crystal, space group, theory, volume per atom [Å³/atom]
Sc4Ni2Rh, R-3m, r2SCAN, 17.8